DFT results

Within PBE+D3, a neutral vacancy on the I sublattice (site 3 of 4) in magnesium mercury iodide (MgHgI4) (space group P21/m, no. 11) (24-atom cell, from the pure elements) (remark: doubtful: it includes the strain energy of another functional's geometry) is found to have a formation energy of 2.97 eV.
Within DFT (PBE), a neutral Y vacancy in YRh3C (space group Pm-3m) (40-atom cell, from the pure elements) (remark: doubtful: it includes the strain energy of another functional's geometry) is found to have a formation energy of 4.27 eV.
Within DFT (r2SCAN), a neutral vacancy on the Pd sublattice in CsCl-type MgPd (32-atom cell, Mg-rich) is found to have a formation energy of 0.08 eV.
A neutral In-on-P antisite (site 2 of 2) in In3P2As (space group P3m1) (24-atom cell, from the pure elements) was studied in RPBE (remark: doubtful: it includes the strain energy of another functional's geometry), where its formation energy equals 2.78 eV.
A neutral Hg-on-Cd antisite (site 2 of 4) in Cd4HgSe2Te3 (space group Imm2) (30-atom cell, from the pure elements) was studied in LAK (remark: doubtful: it includes the strain energy of another functional's geometry), where its formation energy equals 1.39 eV.
Within PET-OMat-S (machine-learned potential), a neutral vacancy on the Zr sublattice (site 2 of 3) in zirconium niobium nitride (Zr3NbN4) (space group I4/mmm, no. 139) (32-atom cell, from the pure elements) is found to have a formation energy of 2.93 eV.
Within DFT (PBE), a neutral vacancy on the N sublattice in aluminum nitride (AlN) (48-atom cell, N-rich) (remark: doubtful: it includes the strain energy of another functional's geometry) is found to have a formation energy of 6.29 eV.
Within DFT (r2SCAN), a neutral vacancy on the C sublattice in CrMo3C2N2 (space group P-6m2, no. 187) (32-atom cell, from the pure elements) is found to have a formation energy of 1.64 eV.